{"compound": "amorphous InGaZnO4 of low density (5.24 g/cm³)", "system": "Ga atom (bonded to 4 O; 3.34 Å from the defect) at an O vacancy holding one H (charge +1; as H on metal; the missing O was bonded to 2 Ga and 1 Zn; nearest metals Ga at 1.7 Å, Zn at 1.8 Å, Ga at 2.8 Å, Zn at 3.4 Å and Ga at 3.7 Å)", "method": "LAK on r2SCAN geometries", "remark": "such values missed their lab check; a learned potential made the glass; the structure isn't a minimum in HSE06; includes a lasting rearrangement of the glass", "⁷¹Ga NMR quadrupolar coupling parameter C_Q [MHz]": 10.7}